Computed values

In2Ga3As2Sb3 (space group No. 160); PET-OMAD-S+D3(BJ) (machine-learned potential); cell volume per atom 27.5 Å³ per atom
CrAu2Ni (space group I-4m2), -3.6% uniaxial strain along [110], other dimensions held; PBEsol; density of electronic states g(E) within roughly 0.4 eV on either side of the Fermi level 0.846 states/eV per atom; maximum site-projected spin moment 3.072 μ_B; σ_uniaxial (tensile > 0) -12.98 GPa
ZrTi3Se12 (space group No. 8), -0.5% uniaxial strain parallel to [100]; rev-vdW-DF2; density of electronic states g(E) within roughly 0.4 eV on either side of the Fermi level 0.240 states/eV per atom; strain energy 0.207 meV per atom; σ_uniaxial (tensile > 0) -0.548 GPa
InGa6As7 (space group No. 146), lattice fixed to that of InGa6P7; HSE06; calculated band gap Eg 1.87 eV
Zr2N2Te (space group No. 71), biaxial ε∥ = +3%, (001) plane; LDA; median photon energy hν for optical transitions 3.554 eV; strain energy 24.65 meV per atom; mean in-plane stress σ∥ (positive = tensile) 7.023 GPa
Cr2Fe (space group No. 164); PBEsol; ρ 8.039 g/cm^3; average nearest-neighbor distance 2.381 angstrom; lattice parameter a 4.002 angstrom; length of lattice vector c 2.381 angstrom; minimum pair distance r_min around Fe sites 2.381 angstrom
C20H28I2O4 (space group No. 14); PBEsol+D3(BJ) (remark: doubtful: it includes the strain energy of another functional's geometry); enthalpy of formation -0.24 eV per atom
W4SeTe7 (space group No. 6); vdW-DF-cx; hole effective mass (harmonic mean over directions) 1.278 m0
Ni5In3 (space group Cmmm), -0.8% biaxial strain in the (010) plane; r2SCAN; density of electronic states g(E) within roughly 0.2 eV on either side of the Fermi level 0.567 states/eV per atom; strain energy 1.115 meV per atom; mean in-plane stress σ∥ (positive = tensile) -1.633 GPa
Ba2AlAgO4 (space group No. 123); SevenNet-0 (machine-learned potential); GH 35.39 GPa; E_VRH 92.23 GPa; C11 120.3 GPa; C12 60.28 GPa; C13 54.23 GPa; C33 125.2 GPa
Li2AlH5 (space group No. 123); mBEEF; calculated band gap Eg 2.36 eV
HgSnSTe (space group No. 10), lattice fixed to that of PbSnSTe; HSE06; calculated band gap Eg 0.00 eV
SrLa2HfO6 (space group R-3); LAK; hole effective mass (harmonic mean over directions) 1.774 m0
C8H5ClN4 (space group P-1), +1% biaxial strain in the (001) plane, other dimensions held; r2SCAN+D3(BJ) (remark: doubtful: a control may not isolate what it is meant to, or may not be quite as described); calculated band gap Eg 2.98 eV
Mg6Cd2Zn4Te3Se9 (space group No. 6), lattice fixed to that of Mg6Cd2Zn4Te3S9; PBEsol; photon energy at which the absorption coefficient reaches 10 μm⁻¹ 2.774 eV; reflectance R at λ = 589 nm 25.01 %; refractive index at 589 nm 2.992; extinction coefficient k at 589 nm 0.153; refractive index at 193 nm 1.951; extinction coefficient k at 193 nm 2.238
SiC2N4 (space group No. 224), ε_biax = +3.6% in the (111) plane, all other strains zero; HSE06; photon energy at which the absorption coefficient reaches 10 μm⁻¹ 5.636 eV; reflectance R at λ = 589 nm 5.276 %; refractive index at 589 nm 1.596; extinction coefficient k at 589 nm 0.000; refractive index at 193 nm 1.791; extinction coefficient k at 193 nm 1.345
GaAl3BN5 (space group R3m); HSE06; calculated smallest valence-to-conduction band gap at the same k-point 4.615 eV
MgSc2SiSe6 (space group R-3); LDA; incompressibility 52 GPa
Mo2SSe2Te (space group No. 156), ε_biax = +3% in the (0001) plane, all other strains zero; rev-vdW-DF2 (remark: doubtful: the gap is so narrow that the bands may be crossed or inverted); calculated band gap Eg 0.09 eV
Ir2Pb5 (space group No. 15); PBEsol; density of electronic states g(E) within roughly 0.4 eV on either side of the Fermi level 0.532 states/eV per atom; GH 23.55 GPa; E_VRH 64.73 GPa; ν_VRH 0.374; aggregate compressional wave velocity VP 2.893 km/s; S-wave velocity of the polycrystalline material 1.296 km/s
HfSeI2 (space group No. 160); RS-DDH; calculated band gap Eg 2.69 eV
HfOSe (space group No. 129), biaxial ε∥ = -2.25%, (110) plane; HSE06; cell volume per atom 14.0 Å³ per atom
NiTa3Nb2Ru6 (space group No. 99); PBEsol; enthalpy of formation -0.22 eV per atom
NbMoS4, sheet; r2SCAN; workfunction 6.17 eV
SrPd2GeP (space group No. 107); RPA@r2SCAN; enthalpy of formation -0.78 eV per atom
Pd9InSn2 (space group No. 123); r2SCAN; enthalpy of formation -0.49 eV per atom
In2Al4As5Sb (space group P3m1), +1% biaxial strain in the (0001) plane, other dimensions held; TASK; calculated smallest valence-to-conduction band gap at the same k-point 1.638 eV
NiPdTi2 (space group No. 6); PBEsol; lattice parameter a 2.725 angstrom; unit-cell edge length b 4.367 angstrom; length of lattice vector c 4.763 angstrom; ρ 7.668 g/cm^3; average nearest-neighbor distance 2.596 angstrom; conventional unit-cell parameter β 94.58 deg
HfCo2Ga (space group No. 123); PBEsol; density of electronic states g(E) within roughly 0.4 eV on either side of the Fermi level 0.747 states/eV per atom; energy relative to the Fm-3m ordering 86.08 meV per atom
As4SO7 (space group No. 2), P = 6 GPa; r2SCAN+D3(BJ) (remark: doubtful); CBM effective mass 1.56 m0
MgZnHg2Te4 (space group No. 121), biaxial ε∥ = +2%, (001) plane; HSE06; lattice parameter a 6.580 angstrom; length of lattice vector c 12.45 angstrom; ρ 6.168 g/cm^3; average nearest-neighbor distance 2.743 angstrom; min. Zn–1NN distance 2.685 angstrom; distance from Zn to its farthest first-shell neighbor 2.685 angstrom
YAlGeO5 (space group No. 55); HSE06; calculated band gap Eg 5.91 eV